Simulation summary

In₃AgAs₂Se₂ (space group #115) by r2SCAN → net magnetization 0.00 μB/atom